Computed values

r2SCAN+U run on UVB₂O₆ (No. 148) (remark: with spin-orbit coupling) finished: ΔE vs. competing phases = 41 meV per atom
r2SCAN+D4 run on V₂O₅ (No. 9) finished: bulk elastic modulus = 38 GPa [experiment: V2O5 (Pmmn): bulk modulus 50 GPa]
r2SCAN+rVV10 run on PrK₂SbS₄ (No. 4) finished: ρ = 3.55 g cm⁻³
r2SCAN+rVV10 run on Ag₂GeTe₃ (No. 9), (110) surface finished: surface energy = 0.38 J/m2
anisotropic Eliashberg theory in r2SCAN run on CuBaKRb (No. 164), spin-orbit: if heavy finished: anisotropic Migdal–Eliashberg critical temperature T_c (r²SCAN, SOC-corrected where applicable) = 0.0 K
HSE06 run on Ti₅Pb₃Ba₃GeO₁₈ (No. 8) finished: computed bandgap = 3.35 eV
r2SCAN+rVV10 run on ordered Mg₀.₅Cd₀.₅Te (No. 122) finished: ρ = 4.79 g cm⁻³, ΔE vs. competing phases = 3 meV per atom, cohesive energy of the solid = 2.81 eV per atom
r²SCAN run on Al₂HfSi (No. 139), (001) surface finished: surface energy = 1.45 J/m2
r²SCAN run on PtCaSi (No. 198) finished: ratio of the two largest principal plasma energies (smaller/larger) = 1, solar absorptance of a flat surface = 47 %, visible light transmission (VLT) at 10 nm film thickness = 25 %, plasmonic quality factor −ε_1/ε_2 at 633 nm = 0.00, spectral reflectance at 633 nm = 56 %, difference in reflectivity between polarization directions at a wavelength of 633 nm = 0 points
at 0 K, r2SCAN+rVV10 run on ZnHgGeS₄ (No. 82) finished: largest component of the clamped Pockels tensor = 6.50 pm/V, clamped (n³r)_max = 96.0 pm/V, maximum clamped n³r/ε (ε along the applied field) = 8.62 pm/V
r²SCAN run on Ca2MgPd3 (R-3m), (01-12) surface finished: surface energy = 0.96 J/m2
r²SCAN run on Sr₃Ba₂P₃H (No. 185) finished: net magnetic moment μ = 0.00 μ_B/atom
r²SCAN run on Al₃CuCo (No. 156) finished: bulk elastic modulus = 135 GPa
GGA-PBEsol run on Sn₃Ba₄SbO₁₂ (No. 229) finished: average volume per atom = 14.3 A^3/atom
r2SCAN+rVV10 run on In₄SbTe₃ (No. 221) finished: computed bandgap = 0.00 eV
r²SCAN run on TiMnS₂ (No. 187) finished: shear modulus = 39 GPa, modulus of elasticity = 104 GPa